Calculated properties

1. c-indium oxide, Va_In defect, charge -2, spin 1/2, on the In site with 6 O at a mean 2.19 Å, about C1 symmetry, nucleus: In with 6 O at 2.11 to 2.24 Å, 2.23 Å from the atom with the most spin: DD-PBE0 on HSE06 geometries (remark: this charge is never the stable one) NQCC of ¹¹⁵In 161 MHz, net spin within the atom's Voronoi cell -0.006 electrons